Q: What does r2SCAN+rVV10 shifted to the HSE06 gap give for TlAuBr6 (P-1)?
A: The 589 nm refractive index along an indicatrix axis inclined at 52° to a is 2.07, the real part of the refractive index at 589 nm with the electric field 37° off the b axis is 3.01 and the RI at 589 nm (36° from the c axis) is 3.55.

Q: What does r2SCAN+rVV10 shifted to the HSE06 gap give for Rb3AsCl6 (P21/c)?
A: The 589 nm index of refraction with vibration direction approximately normal to (100) is 1.86, the RI at 589 nm (3° from the c axis) is 1.86 and the nb(589 nm) is 1.87.

Q: What does r2SCAN+rVV10 shifted to the HSE06 gap give for MnPdO6 (P1)?
A: The 589 nm refractive index along an indicatrix axis inclined at 37° to a is 3.66, the RI at 589 nm (42° from the c axis) is 3.84 and the real part of the refractive index at 589 nm with the electric field 56° off the b axis is 4.65.

Task: estimate the r2SCAN+U shifted to the HSE06 gap result for MgV2O4 (No. 2).
Answer: refractive index at 589 nm for light polarized nearly perpendicular to the ab plane 1.93, 589 nm refractive index along an indicatrix axis inclined at 28° to a 2.11 and real part of the refractive index at 589 nm with the electric field 27° off the b axis 2.40